Calculated properties

At the PBEsol level, Ca3LaY3O9 (R3) shows an εs of 18.
At the optB86b-vdW level, W₂TaCN₂ (Cm) (remark: doubtful: it includes the strain energy of another functional's geometry) shows a formation energy of -0.7 eV per atom.
According to HSE06, Au5Cu4 (I4/mmm) (remark: doubtful: it relaxed to a cell whose proportions differ from the given one's by over 8%) has a formation energy of -0.1 eV per atom.
According to PBEsol, MnPt2Ni2 (C2/m) (remark: not the ground state) has a polycrystalline longitudinal sound velocity of 4.681 km s⁻¹, an aggregate shear-wave velocity VS of 2.390 km s⁻¹ and a Debye temperature from elastic constants of 340.8 K.